Computed values

Ti-Nb-Al compound TiNbAl6 (space group P4/mmm) by WC -> cell volume per atom 15.7 A^3/atom
Al2AsIn2P3 (space group P-4m2), +1.5% uniaxial strain parallel to [110] by GGA-PBEsol -> cell volume per atom 23.5 A^3/atom
Ag2CuTaTe4 (space group P-42m), at 6 GPa by r²SCAN+D3(BJ)-ATM -> cell volume per atom 25.6 A^3/atom
BCuHg2S4 (space group I-4) by vdW-DF-cx+U -> cell volume per atom 19.1 A^3/atom